{"formula": "quartz-type GeO2", "case": "Ge-site P, total magnetization (μB): 1 for q = 0, 0 for q = -1", "xc": "HISS", "remark": "one charge is never the lowest (negative U)", "ΔQ (0/-1) [amu^½ Å]": 3.73, "ΔR_max between charge states 0 and -1 [Å]": 0.31}